First-principles data

| crystal | space group | case | functional | remark | result |
|---|---|---|---|---|---|
| lanthanum scandium aluminum oxide LaScAl<sub>2</sub>O<sub>6</sub> | P-3m1 | +0.5% uniaxial strain along [11-20] | WC | - | theoretical band gap 3.52 eV |
| intermetallic CoAuCuIn<sub>3</sub> | P-3m1 | - | MACE-MPA-0 (machine-learned potential) | - | lowest optical phonon at the zone centre (negative if imaginary) 36.61 cm⁻¹ |
| calcium copper oxide Ca<sub>3</sub>Cu<sub>2</sub>O<sub>5</sub> | Immm | +1% biaxial strain in the (010) plane | LDA | - | theoretical band gap 0.00 eV |
| WTeO<sub>6</sub> | P6/mmm | - | WC | doubtful: it includes the strain energy of another functional's geometry | energy relative to the Cmmm order 13.92 meV/atom |
| intermetallic CoRhNiAg | Cmm2 | on the lattice of RuRhNiAg | optPBE-vdW | - | density of states within about 0.2 eV of the Fermi level 1.388 states/eV per atom; mean Fermi velocity 2.392 10⁵ m/s; spin polarisation near the Fermi level -58.64 %; largest spin moment on one atom 1.828 μB |
| ordered Sr<sub>0.5</sub>Ca<sub>0.5</sub>Pt<sub>3</sub>Ga<sub>2</sub> | P6/mmm | - | r²SCAN | - | volume 18.1 Å³/atom |
| titanium vanadium carbide TiV<sub>2</sub>C<sub>2</sub> | R-3m | - | r²SCAN | - | density of states within about 0.2 eV of the Fermi level 0.329 states/eV per atom |
| calcium nickel silicide CaNiSi<sub>2</sub> | P6<sub>3</sub>/mmc | +2% uniaxial strain along [0001] | rev-vdW-DF2 | - | density of states within about 0.2 eV of the Fermi level 0.312 states/eV per atom |
| Ag<sub>2</sub>MgZrSeS<sub>3</sub> | Pm | - | HSE06 | doubtful | hole mass (harmonic mean over directions) 0.516 m_e |
| intermetallic Fe<sub>6</sub>Co<sub>2</sub>Pt<sub>3</sub>Ni | Amm2 | +2.25% biaxial strain in the (100) plane | PBEsol | - | longest distance from Fe to its first shell of neighbours 2.938 Å; strain normal to the (100) plane -2.990 % |
| LiVPtZn | F-43m | on the lattice of LiNbPtZn | PBEsol+DMFT | - | largest lasting moment of a d shell in the paramagnet 0.577 μB; largest instantaneous moment of a d shell 2.275 μB; mass enhancement of the quasiparticles 1.473 |
| NbOBrI<sub>2</sub> | C2/m | at 2 GPa | r2SCAN+D3(BJ) | - | theoretical smallest direct gap 0.960 eV |
| ordered Pd<sub>5</sub>Al<sub>0.5</sub>Ga<sub>0.5</sub>As | I4/mmm | - | HSE06 | - | theoretical band gap 0.00 eV |
| cesium niobium oxide Cs<sub>3</sub>NbO<sub>4</sub> | Imm2 | - | HSE06 | - | longest distance from Cs to its first shell of neighbours 3.123 Å |
| tungsten arsenide WAs | Pnma | on the lattice of WP | CHGNet 0.3.0 (machine-learned potential) | - | bulk modulus 419 GPa |
| intermetallic MnRuBi<sub>3</sub> | Cmmm | - | PBEsol | - | net moment 0.75 μB/atom |
| COSe | R3m | +1.5% biaxial strain in the (10-10) plane | rVV10 | - | volume 22.7 Å³/atom |
| intermetallic Ti<sub>5</sub>Ru<sub>4</sub>Al | P4/mmm | - | r2SCAN-L | doubtful: it includes the strain energy of another functional's geometry | energy of formation -0.68 eV/atom |
| cobalt iridium germanide CoIrGe<sub>2</sub> | P2<sub>1</sub> | +1.6% uniaxial strain along [001] | PBEsol | - | volume 13.5 Å³/atom |
| Ta5W2 | C2/m | - | r²SCAN | - | mean distance from the W site to its 8 nearest neighbours 2.787 Å |
| silver selenide Ag<sub>2</sub>Se | P-3m1 | - | LDA | - | density of states within about 0.2 eV of the Fermi level 0.296 states/eV per atom |
| Ca3Sc3Ge2TaO14 | P321 | on the lattice of Ca3Sc3Si2TaO14 | HSE06 | - | theoretical smallest direct gap 6.054 eV |
| C6H10N22O4 | P-1 | - | r2SCAN+D3(BJ) | - | lowest optical phonon at the zone centre (negative if imaginary) 43.66 cm⁻¹ |
| intermetallic TiRu<sub>4</sub>NiAl<sub>2</sub> | R-3m | - | PBEsol | - | volume 13.1 Å³/atom |